Simulation summary

alpha-quartz SiO$_2$, Ga–Na complex ($\mathrm{Ga_{Si}}$–$\mathrm{Na_{i}}$), charge +1, spin 1/2, about C1 symmetry, nucleus: Na with 6 O at 2.18 to 2.58 Å, part of the defect, 3.47 Å from the atom with the most spin by r2SCAN on HSE06 geometries (remark: HSE06, which gave the structure, may spread the hole too far; the isotropic part lacks core polarization) → isotropic part of the sodium-23 hyperfine tensor -0.05 MHz, anisotropic HFCC b for Na-23 (A$_{parallel}$ = a + 2b) 0.35 MHz
ZnO, N–Na complex ($\mathrm{N_{O}}$–$\mathrm{Na_{Zn}}$), charge -1, spin 1/2, about C3v symmetry, nucleus: Na with 3 O at 2.16 to 2.17 Å and 1 N at 2.30 Å, part of the defect, 2.3 Å from the atom with the most spin by DD-PBE0 on HSE06 geometries (remark: the isotropic part lacks core polarization) → isotropic part of the sodium-23 hyperfine tensor 38.3 MHz, anisotropic HFCC b for Na-23 (A$_{parallel}$ = a + 2b) 9.04 MHz